{"formula": "Sr3MgNi4O8", "sg": "Pmmm", "xc": "PBE+U", "magnetization M [Bohr magnetons per atom]": 0.00}
{"formula": "Co₂SiO₄", "sg": "I4̄2m", "xc": "LDA", "magnetization M [Bohr magnetons per atom]": 0.86}
{"formula": "rutile NiF₂", "case": "biaxially strained by +1.6% in the (001) plane, cell otherwise fixed", "xc": "r²SCAN", "magnetization M [Bohr magnetons per atom]": 0.00}
{"formula": "CrTiCN", "sg": "Cm", "xc": "PW91", "magnetization M [Bohr magnetons per atom]": 0.00}
{"formula": "Ba₂FeNbO₆", "sg": "P4/mmm", "case": "initial space group Amm2", "xc": "SCAN", "magnetization M [Bohr magnetons per atom]": 0.47}
{"formula": "K₂FeCoSe₄", "sg": "C2", "case": "(001)-plane biaxial strain: -1.2%", "xc": "PBEsol", "magnetization M [Bohr magnetons per atom]": 0.13}
{"formula": "Ca₃Mn₂O₇", "sg": "Cmcm", "case": "under uniaxial strain of -2.4% in the [001] direction", "xc": "PBE", "magnetization M [Bohr magnetons per atom]": 0.50}
{"formula": "Sr₂TiMoO₆", "sg": "I4/m", "xc": "vdW-DF2", "magnetization M [Bohr magnetons per atom]": 0.00}